Calculated properties

Compound  Symmetry  Method  Calculated band gap [eV]
TlGeTeO6  P312, #149  hybrid DFT (HSE06)  1.73